Calculated properties

When a (010)-oriented SnGeO₄ surface [Cmmm, no. 65] (13.1 Å thick film) is calculated with DFT (PBEsol), the electron affinity is 6.50 eV.

When a 2D sheet of Ge₄SSe₂Te is calculated with DFT (PBE), the electron affinity is 3.37 eV.

We ran rev-vdW-DF2 on a neutral S vacancy (site 1 of 3) in Ga4SeS3 [P3m1] (under -0.8% of biaxial strain in the (0001) plane, 32-atom cell, from the pure elements) and found that its defect formation energy is 3.04 eV.

We ran DFT (PBE) on monoclinic Cr₃Te₄ and found that its net moment is 1.43 μB/atom. In experiments on it, the saturation moment per atom is 0.857 μB (approximate, printed per Cr atom).